First-principles data

Q: What does optPBE-vdW give for Mn4FeGa in C2/m (remark: doubtful)?
A: The net magnetic moment μ is 0.46 Bohr magnetons per atom.

Task: estimate the PBEsol result for FeCo2Pt5 in Amm2, #38.
Answer: net magnetic moment μ 1.08 Bohr magnetons per atom

Q: What does HSE06 give for ordered MnP0.25As0.75 in Pm, #6?
A: The net magnetic moment μ is 1.41 Bohr magnetons per atom.

Task: estimate the AM05 result for YMn3Al3GaO12 in R-3 (spins parallel).
Answer: net magnetic moment μ 0.60 Bohr magnetons per atom

Task: estimate the PBEsol result for BaPbMnO4 in Fmm2 (on the lattice of BaCaMnO4) (remark: doubtful: it relaxed to a cell whose proportions differ from the given one's by over 8%).
Answer: net magnetic moment μ 0.00 Bohr magnetons per atom

Task: estimate the rVV10 result for Ca2CrO3I in P4/nmm.
Answer: net magnetic moment μ 0.43 Bohr magnetons per atom

Q: What does r2SCAN-L give for Y2CoMnO6 in R-3?
A: The net magnetic moment μ is 0.40 Bohr magnetons per atom.

Q: What does TASK give for Co3Rh5 in P4/mmm, #123?
A: The net magnetic moment μ is 1.33 Bohr magnetons per atom.

Task: estimate the HSE06 result for FeCoPd4Ni5 in Cm, #8 (biaxially strained by +3% in the (001) plane).
Answer: net magnetic moment μ 1.00 Bohr magnetons per atom

Task: estimate the mBEEF result for Ba2NiF6 in I4/mmm.
Answer: net magnetic moment μ 0.22 Bohr magnetons per atom

Task: estimate the r²SCAN result for V3Zn in Pm-3m, #221 (lattice parameters set to V3Ag values).
Answer: net magnetic moment μ 0.45 Bohr magnetons per atom

Q: What does r²SCAN give for Cr2Fe5Pd3 in P2/m (+3.38% shear strain between [001] and [010]) (remark: doubtful: the cells may be in different spin or electronic states, so their differences needn't come from the stated change)?
A: The net magnetic moment μ is 2.08 Bohr magnetons per atom.